Compound & Space group & System & lab value & Method & Remark & Result \\
\hline
Eu4B2O9 & P-1 & - & - & r²SCAN & the magnetic order is undecided & maximum magnetic moment on an individual atom 5.94 μ_B; net magnetization 1.40 T; energy gain of the FM state over the most stable alternative spin configuration 0.0 meV per magnetic atom \\
BeIn2Te4 & I-4 & - & - & rev-vdW-DF2 & - & ρ 5.59 g cm⁻³; formation energy ΔE_cp relative to the most competing phases -8 meV/atom \\
Mg2ZrBr6 & P3m1 & - & - & rev-vdW-DF2 & the crystal is unstable & energy required to release solid Br 1.76 eV per Br atom \\
RbSiF5 & Pna2_1 & - & - & r²SCAN & - & volume per atom 14.3 Å³ per atom \\
AcCo2As2 & I4/mmm & - & - & r²SCAN & - & volume per atom 18.6 Å³ per atom \\
Re2Co3Be & P63/mmc & no spin & - & r²SCAN & - & formation energy from the elements -0.01 eV per atom \\
NaMgPtH6 & F-43m & - & - & r²SCAN & - & net magnetic moment μ 0.00 Bohr magnetons per atom \\
MnFeO3 & C2 & - & MnFeO3 (bixbyite, Ia-3): density 5.032 g/cm³ (X-ray) & r2SCAN+U & - & ρ 5.19 g cm⁻³; formation energy ΔE_cp relative to the most competing phases 41 meV/atom \\